Computed values

RbHTe (P21/m) was studied in HSE, where its directionally averaged hole effective mass (harmonic mean) equals 0.787 mₑ.